DFT results

| crystal | space group | system | method | single-atom (Einstein) wavenumber (stiffest axis, with all other atoms held) [cm-1] | single-atom (Einstein) wavenumber (middle axis, with all other atoms held) [cm-1] | single-atom (Einstein) wavenumber (softest axis, with all other atoms held) [cm-1] |
|---|---|---|---|---|---|---|
| ZnTe | - | V_Zn–Cl_Te complex, charge -1, C3v symmetry, atom: the defect's Cl, with 3 Zn as neighbours | r2SCAN meta-GGA | 137 | 135 | 117 |
| 4H-SiC | - | O_i–C_i complex, 4H polytype, charge -1, Cs symmetry, atom: the defect's C, with 1 C, 1 O and 2 Si as neighbours | r2SCAN meta-GGA | 1003 | 859 | 817 |
| AlN | - | N_i–Si_Al complex, charge 0, Cs symmetry, atom: the defect's Si, with 4 N as neighbours | r2SCAN meta-GGA | 682 | 556 | 540 |
| zinc-blende AlAs | F-43m | Be on Al's site next to a vacancy of As, charge +2, C3v symmetry, atom: the defect's Be, with 3 As as neighbours | r2SCAN meta-GGA | 537 | 537 | 306 |
| C | Fd-3m | B on C's site next to Mg on C's site, charge -1, C3v symmetry, atom: the defect's B, with 3 C and 1 Mg as neighbours | r2SCAN meta-GGA | 1051 | 1030 | 895 |